## Rb4PoS (R-3m)
r2SCAN+rVV10 results
field gradient Vzz (Po): 12.7 ×10²¹ V/m²
field gradient's asymmetry (Po): 0.00
field gradient Vzz (S): -1.84 ×10²¹ V/m²
field gradient's asymmetry (S): 0.00
quadrupole coupling size (S): 3.09 MHz
highest NQR line (S): 1.54 MHz

## La2MnFeO6 (P-1)
r2SCAN+U results
field gradient Vzz (La): 8.06 ×10²¹ V/m²
field gradient's asymmetry (La): 0.27
quadrupole coupling size (La): 40.2 MHz
highest NQR line (La): 8.54 MHz
field gradient Vzz (Mn): 0.77 ×10²¹ V/m²
field gradient's asymmetry (Mn): 0.36

## Rb2LiNbSe4 (Fddd)
r2SCAN+rVV10 results
field gradient Vzz (Se): 1.10 ×10²¹ V/m²
field gradient's asymmetry (Se): 0.49

## Ba2MgO2Cl2 (I4/mmm)
r2SCAN results
field gradient Vzz (Cl): 1.94 ×10²¹ V/m²
field gradient's asymmetry (Cl): 0.00
quadrupole coupling size (Cl): 3.83 MHz
highest NQR line (Cl): 1.91 MHz